Simulation summary

Formula; Symmetry; System; Theory; Remark; Result
ordered InP0.125As0.75Sb0.125; Cm; Cd(In) (site 8 of 8), 1/16 substitution; r²SCAN; -; "a-axis length 29.56 Å; b lattice parameter 4.287 Å; unit-cell parameter c 7.534 Å; average distance from the dopant site to its 4 nearest neighbors 2.623 Å; ΔV_atom/V_atom -0.368 %"
Sr4RhAu; P4/mmm; -; r²SCAN; -; "a-axis length 5.250 Å; unit-cell parameter c 7.496 Å; crystal density 5.226 g/cm3; avg. NN distance rNN 3.192 Å; avg. distance from Sr to its 10 NNs 3.525 Å"
LiCd2AlSe4; I-4; Zn(Al), 1/5 substitution; r²SCAN; -; "a-axis length 5.896 Å; unit-cell parameter c 11.84 Å; average distance from the dopant site to its 4 nearest neighbors 2.449 Å; ΔV_atom/V_atom 0.064 %"
Cr3C2; Cmcm; W substituting for Cr (site 1 of 2), 1 in 18; r²SCAN; -; "a-axis length 2.815 Å; b lattice parameter 9.198 Å; unit-cell parameter c 6.938 Å; average distance from the dopant site to its 4 nearest neighbors 2.055 Å; ΔV_atom/V_atom 1.906 %"
tin carbide; R-3m; Li(Sn), 1/14 substitution; r²SCAN; -; "a-axis length 3.530 Å; unit-cell parameter c 18.48 Å; average distance from the dopant site to its 3 nearest neighbors 2.252 Å; ΔV_atom/V_atom -0.387 %"
Ru9Ir; P-6m2; Au(Ru) (site 3 of 5), Au doping level: 2.78%; r²SCAN; -; "a-axis length 2.710 Å; unit-cell parameter c 21.46 Å; average distance from the dopant site to its 12 nearest neighbors 2.715 Å; ΔV_atom/V_atom 0.619 %"
ordered ZnSnAs0.5Sb1.5; C2; Pb(Sn), 1/8 substitution; r²SCAN; -; "a-axis length 13.88 Å; b lattice parameter 6.231 Å; unit-cell parameter c 6.218 Å; average distance from the dopant site to its 4 nearest neighbors 2.858 Å; ΔV_atom/V_atom 0.710 %"
Rh3P2; C222; -; r²SCAN; -; "a-axis length 4.729 Å; b lattice parameter 4.731 Å; unit-cell parameter c 6.205 Å"
ordered W0.5Mo0.5SSe; P3m1; Sb(Se) (next to 3 W), Sb doping level: 12.5%; r2SCAN+D3(BJ); -; "a-axis length 3.239 Å; unit-cell parameter c 12.79 Å; average distance from the dopant site to its 3 nearest neighbors 2.773 Å; ΔV_atom/V_atom 1.294 %"
LaPtSn2; P2_1/m; Al(Sn) (site 1 of 3), 1/16 substitution; r²SCAN; -; "a-axis length 4.705 Å; b lattice parameter 9.525 Å; unit-cell parameter c 9.094 Å; average distance from the dopant site to its 3 nearest neighbors 2.580 Å; ΔV_atom/V_atom -1.010 %"
ordered Hf0.5Zr0.5Cu3; Pmm2; Fe(Cu) (site 3 of 4), 1/24 substitution; r²SCAN; -; "a-axis length 4.397 Å; b lattice parameter 5.588 Å; unit-cell parameter c 4.553 Å; average distance from the dopant site to its 12 nearest neighbors 2.677 Å; ΔV_atom/V_atom -0.344 %"
CdBi2PbO6; R3; -; HSE; -; "a-axis length 5.964 Å; unit-cell parameter c 15.06 Å"
ordered Ba0.5Sr0.5PdZn; P-3m1; In(Zn), 1/8 substitution; r²SCAN; -; "a-axis length 4.466 Å; unit-cell parameter c 8.947 Å; average distance from the dopant site to its 3 nearest neighbors 2.691 Å; ΔV_atom/V_atom 1.833 %"
Cs2Sr2STe2; C2/m; -; r²SCAN; -; "a-axis length 16.73 Å; b lattice parameter 5.159 Å; unit-cell parameter c 8.932 Å; crystal density 3.682 g/cm3; avg. NN distance rNN 3.148 Å; conventional unit-cell parameter β 121.6 degrees"
AuInSn; P4_2/mmc; -; r²SCAN; doubtful: the k-mesh, or the interpolation on it, may be too coarse; "a-axis length 4.655 Å; unit-cell parameter c 6.758 Å"
Cs3As; P63cm; Sn substituting for As, 1 in 6; r²SCAN; -; "a-axis length 11.01 Å; unit-cell parameter c 11.41 Å; average distance from the dopant site to its 11 nearest neighbors 4.068 Å; ΔV_atom/V_atom 4.439 %"
InGaAl4Sb6; P1; Ge(Al) (site 3 of 4), 1/8 substitution; r²SCAN; -; "a-axis length 4.423 Å; b lattice parameter 7.667 Å; unit-cell parameter c 11.66 Å; average distance from the dopant site to its 4 nearest neighbors 2.729 Å; ΔV_atom/V_atom 0.827 %"
WAlO4; C2/m; Ge(Al), 1/6 substitution; HSE; -; "a-axis length 9.130 Å; b lattice parameter 5.693 Å; unit-cell parameter c 4.571 Å; average distance from the dopant site to its 6 nearest neighbors 1.889 Å; ΔV_atom/V_atom 0.534 %"
Zr3Ir2NiZn2Ga; Cm; -; r²SCAN; -; "a-axis length 7.221 Å; b lattice parameter 12.55 Å; unit-cell parameter c 3.277 Å"
Nb2V2C3; R3m; Mn(Nb) (6-fold site), 1/8 substitution; r²SCAN; -; "a-axis length 3.034 Å; unit-cell parameter c 28.88 Å; average distance from the dopant site to its 6 nearest neighbors 2.137 Å; ΔV_atom/V_atom -1.750 %"
Ni6HfGe4; P-6m2; Au substituting for Ni (11-fold site), 1 in 18; r²SCAN; -; "a-axis length 6.770 Å; unit-cell parameter c 3.646 Å; average distance from the dopant site to its 11 nearest neighbors 2.674 Å; ΔV_atom/V_atom 2.127 %"
ordered Sc0.4Ga0.2Al0.4N; R3m; Cd(Al) (site 2 of 2), 1/8 substitution; r²SCAN; -; "a-axis length 3.057 Å; unit-cell parameter c 36.97 Å; average distance from the dopant site to its 6 nearest neighbors 2.241 Å; ΔV_atom/V_atom 2.493 %"
HfAuIn; Cmcm; -; r²SCAN; -; "a-axis length 3.428 Å; b lattice parameter 22.11 Å; unit-cell parameter c 3.410 Å"
scandium digermanide; C2/c; Al(Ge) (site 2 of 3), 1/32 substitution; r²SCAN; -; "a-axis length 5.413 Å; b lattice parameter 5.413 Å; unit-cell parameter c 15.28 Å; average distance from the dopant site to its 8 nearest neighbors 2.832 Å; ΔV_atom/V_atom -0.154 %"
eta-carbide-type Ti4Cu2O; -; Ir(Cu), 1/8 substitution; r²SCAN; -; "a-axis length 11.42 Å; average distance from the dopant site to its 12 nearest neighbors 2.737 Å; ΔV_atom/V_atom 0.829 %"
Zr2NbMo3N6; P312; Hf substituting for Zr (site 1 of 2), 1 in 6; r²SCAN; -; "a-axis length 5.094 Å; unit-cell parameter c 5.793 Å; average distance from the dopant site to its 6 nearest neighbors 2.232 Å; ΔV_atom/V_atom -0.228 %"
Zr2Ru3In; P4/mmm; -; r²SCAN; -; "a-axis length 3.256 Å; unit-cell parameter c 9.630 Å"
W3S4Te2; Cm; V substituting for W (next to 5 S and 1 Te), 1 in 9; r2SCAN+D3(BJ); -; "a-axis length 13.09 Å; b lattice parameter 3.301 Å; unit-cell parameter c 10.05 Å; average distance from the dopant site to its 6 nearest neighbors 2.419 Å; ΔV_atom/V_atom -1.012 %"
TaW3Mo; Fmm2; -; r²SCAN; -; "a-axis length 3.181 Å; b lattice parameter 4.516 Å; unit-cell parameter c 22.56 Å; crystal density 16.98 g/cm3; avg. NN distance rNN 2.734 Å; avg. distance from Mo to its 8 NNs 2.744 Å"
Sr2Au3Ga6; P31m; -; r²SCAN; -; "a-axis length 7.875 Å; unit-cell parameter c 4.371 Å"
BaSr2RhO5; Immm; -; r²SCAN; -; "a-axis length 3.842 Å; b lattice parameter 5.985 Å; unit-cell parameter c 11.82 Å; crystal density 6.056 g/cm3; avg. NN distance rNN 2.214 Å; shortest nearest-neighbor distance 1.921 Å"
Ti3N; P6322; -; r²SCAN; -; "a-axis length 5.136 Å; unit-cell parameter c 4.825 Å"